Computed values

LaYGeI$_2$ (R3m)
functional: LDA
remark: doubtful: it includes the strain energy of another functional's geometry
formation energy per atom: -1.5 eV per atom

B2 MgAg, Cd on the Mg site, 1 in 16
functional: PET-MAD-S 1.6 (machine-learned potential)
substitution energy E$_{sub}$: 0.3 eV

HfTa$_3$Nb$_2$N$_6$ (Cm)
functional: SevenNet-0 (machine-learned potential)
incompressibility: 307 GPa

Cd$_3$SeTe$_2$(11$\bar{2}$0) surface (P3m1), 4.6 Å film
functional: PBE
ionisation energy: 5.5 eV